Computed values

16-formula-unit rutile TiO$_2$ cell containing 1 Zn in place of Ti and 1 more in interstitial positions, lowest-energy config. found, stress = 0, SG Cm, ideal rutile axes, a ≤ b
functional: PBEsol
remark: the same calculation in PBEsol on the r2SCAN+rVV10 structure missed its lab check; the rutile cell can't hold a distortion that may lower it
optical permittivity along a: 6.72
optical permittivity along b: 6.74
optical permittivity along c: 8.01

a single P adatom on bare WC(0001), ending in W
functional: rev-vdW-DF2
remark: not checked against measurements
adsorption energy from the free atom (negative if bound): -5.826 eV

amorphous In-Ga-Zn oxide (In:Ga:Zn = 2:1:3), O atom (bonded to 2 In and 2 Zn; 2.61 Å from the defect) at an O vacancy holding two H (charge +2; as one H on metal and a hydroxyl; the missing O was bonded to 3 In and 1 Zn; nearest metals In at 2.1 Å, In at 2.1 Å, Zn at 2.5 Å, In at 2.6 Å and Zn at 3.2 Å)
functional: r²SCAN
remark: such values missed their lab check; a learned potential made the glass
quadrupole coupling C_Q of ¹⁷O: -3.13 MHz
field-gradient asymmetry η: 0.83

non-crystalline sp² BN, reaction B-N + H2 → B-H + H-N of one molecule with one B-N bond, at one 1.51 Å bond selected for low transition-state and product energies, attacked B coordinated by 3 N, leaving N by 3 B, B–N–B angles of 105° and 135° to the breaking bond
functional: r2SCAN on r2SCAN+rVV10 geometries
remark: barely checked against measurements; the glass is a bond-switching model; probably about 0.2 eV too low, to judge by coupled cluster on molecules
transition-state energy (relative to the free gas and the empty glass): 1.11 eV
activation barrier (from the molecule's lowest state beside the bond): 0.91 eV